First-principles data

At the HSE level, Pt3Fe2Mn5 (P4/mmm) shows a theoretical E_g of 0.00 eV.

According to EAM (force field), Ni2Cu2PtFe2 (C2/m) (remark: without LO-TO splitting) has an ω_max(Γ) of 278 cm-1.

At the GGA-PBEsol level, FeMn (Pmma) shows a cell parameter a of 3.881 Å, a unit-cell edge length b of 2.443 Å, a c-axis length of 4.234 Å, a mass density of 9.165 g/cm³ and an average nearest-neighbor distance ⟨d_NN⟩ of 2.396 Å.

According to PBE0, PbCs2Br4 (C2/m) (constrained to the Rb2PbBr4 lattice) has a theoretical E_g of 4.47 eV.

At the vdW-DF-cx level, Al3In4P6Sb (R3m) shows a theoretical smallest valence-to-conduction band gap at the same k-point of 0.484 eV.

According to GGA-PBEsol, Sr2SbTaO6 (R-3) (external pressure of 6 GPa) has a theoretical smallest valence-to-conduction band gap at the same k-point of 1.320 eV.

According to DFT-LDA, NiTi (P31m) has a density of electronic states g(E) within roughly 0.4 eV on either side of the Fermi level of 1.160 states/eV per atom and a maximum local spin moment of 0.001 μB.

At the GGA-PBEsol level, In3Os (P42/mnm) shows an elastic constant C13 of 77.86 GPa, an elastic constant C33 of 138.8 GPa, an elastic constant C44 of 72.33 GPa, a ν_VRH of 0.265, a longitudinal sound velocity v_l (polycrystalline) of 4.317 km/s and a polycrystalline shear wave velocity of 2.441 km/s.

At the GW (G0W0@HSE06) level, SrCF (C2/m) (-3% biaxial strain in the (001) plane) shows a theoretical E_g of 6.78 eV.

According to MACE-MPA-0 (machine-learned potential), Ga2Al2BaO7 (P63/m) (external pressure of 4.5 GPa) has a polycrystalline shear modulus in the Voigt-Reuss-Hill approximation of 70.46 GPa, a Young's modulus (Voigt–Reuss–Hill average) of 184.0 GPa, an elastic constant C11 of 243.7 GPa, an elastic constant C12 of 127.6 GPa, an elastic constant C13 of 92.49 GPa and an elastic constant C33 of 310.6 GPa.

According to GGA-PBEsol, IrCo2Pt2 (P4/n) (on the lattice of IrCo2Ni2) has a total magnetic moment per atom of 0.36 μB/atom.

At the HSE06+D3(BJ) level, SnVSe3Te (Cm) shows a total magnetic moment per atom of 0.24 μB/atom.

At the GLLB-SC level, Na2CN2 (C2/m) shows an average electron effective mass of 0.67 m_e.

According to r²SCAN, Cu2ScHfSi2 (P21/m) (biaxial ε_∥ = -2.4%, (100) plane) has a cell parameter a of 6.587 Å, a unit-cell edge length b of 3.832 Å, a c-axis length of 7.029 Å, a mass density of 7.614 g/cm³, an average nearest-neighbor distance ⟨d_NN⟩ of 2.458 Å and a minimum first-shell coordination distance d_min of Cu of 2.317 Å.

According to HSEsol, Cu2BaO2 (I41/amd) (biaxial ε_∥ = +1.5%, (110) plane) has a theoretical E_g of 2.74 eV.

At the r²SCAN level, tetragonal NbYO4 (biaxial ε_∥ = +2%, (001) plane) shows an optical transition energy (median) of 8.469 eV and a mean biaxial stress (tension positive) of 6.227 GPa.

According to rVV10, TaNbSe (Imma) has a volume per atom of 19.8 Å³/atom.

At the r²SCAN level, Ti3Si2O (C2/m) shows a density of electronic states g(E) within roughly 0.4 eV on either side of the Fermi level of 0.585 states/eV per atom.

According to GGA-PBEsol, Al3Ga2InN6 (P3m1) (biaxial ε_∥ = -0.75%, (0001) plane) (remark: doubtful) has a relative permittivity ε_r (electronic contribution, averaged over directions) of 5.580 and a long-wavelength index of refraction (isotropic average) of 2.362.

According to r²SCAN, ordered Cd0.5Mg0.5Se (P3m1) has a volume per atom of 27.6 Å³/atom.

According to r²SCAN, V2Mo2C3 (R3m) (external pressure of 8 GPa) has a volume per atom of 10.2 Å³/atom.

According to GGA-PBEsol, Ag2SnSiTe4 (P1) (+3% uniaxial strain along [010]) has a volume per atom of 30.1 Å³/atom.

At the GGA-PBEsol level, FeMn2Nb (P4/mmm) (constrained to the NbRu2Fe lattice) shows an average nearest-neighbor distance ⟨d_NN⟩ of 2.613 Å and a mean distance between the manganese site and the 14 closest atoms of 2.817 Å.

According to GGA-PBEsol, Ag5PO4Te (P4/nmm) has a volume per atom of 15.8 Å³/atom.